Calculated properties

Crystal; Symmetry; System; observed; Method; E_form [eV per atom]
AgIn₃Sb₂Te₂; Fmm2; -; -; HSE06+D3; -0.2
AuGeTe; Pca2₁; -; -; r²SCAN+rVV10; 0.0
Co2AuTe4; C2/m; -; -; r²SCAN+rVV10; 0.0
PbIn₂S₄; C2/m; -; -; r²SCAN; -0.7
Gd3Sc2Al3O12; P1; -; -; r²SCAN; -3.6
Mo₂Ni₆P₃; Pmmn; -; -; r²SCAN; -0.5
Li₄AlZrSi₂O₈(PO₄); Cc; -; -; r²SCAN; -2.9
TiV₃O₉; C2/m; -; -; r²SCAN+U; -2.6
BiSc16In15O48; R3; -; -; r²SCANh; -2.8
CsNaS; P4/nmm; -; -; r²SCAN+rVV10; -1.3
anti-CdI2-type Ti2O; P-3m1; no spin; -; r²SCAN; -2.0
TiGeO4; Cmcm; -; -; r²SCAN; -2.4
Sc₂NiSi₃; Fmmm; -; -; r²SCAN; -0.8
MoNiP₂; P6₃/mmc; -; -; r²SCAN; -0.6
YAu₄Si₂; Cmmm; -; -; r²SCAN; -0.5
Ag₂CdGeTe₂S₂; C2; -; -; HSE; -0.3
ZnBeS₂; I4̄2d; -; -; r²SCAN; -1.1
Be₁₅PbSi₁₆As₃₂; I4̄; -; -; r²SCAN; -0.2
KTl₂BSe₃; P2₁/m; -; -; r²SCAN+rVV10; -0.6
LiScO₂; I4₁/amd; -; -; r²SCAN; -3.3
NiIr₇; Fm3̄m; -; -; r²SCAN; 0.0
ScHfB4; Pmmm; -; -; r²SCAN; -1.0
Ni₁₆TiSi₁₅O₄₈; P1; -; -; r²SCAN+U; -2.3
Ti4C3; C2/m; -; -; r²SCAN; -0.8
Sc₂FeSi₂; C2/m; -; -; GGA-PBEsol; -0.8
PbTiO₃; Amm2; -; PbTiO3 (macedonite, P4mm): formation enthalpy = -1198.7 kJ/mol, or -2.4847 eV/atom (298.15 K); r²SCAN+rVV10; -2.6
Ca₂Pd₁₂Ge₇; P6̄; -; -; r²SCAN; -0.6
Bi₆OsO₁₂; R3̄; -; -; r²SCAN; -1.3
Cd2SiO4; Fddd; -; -; r²SCAN; -2.1
Ta3Be2; P4/mbm; -; -; r²SCAN; -0.2
Sc5SbTe4; R-3m; -; -; r²SCAN+rVV10; -1.3
NiHf₂₃N₁₂; Pmm2; -; -; r²SCAN; -1.3